Computed values

polar orthorhombic HfO<sub>2</sub> (#29), W on the Hf site (WHf), charge 0, spin 1, about C1 symmetry, nucleus: W with 7 O at 2.04 to 2.25 Å, part of the defect and with the most spin
functional: r²SCAN on HSE06 geometries
remark: the electron may be partly the host's own
spin density integrated over the atom's Voronoi cell: 1.490 electrons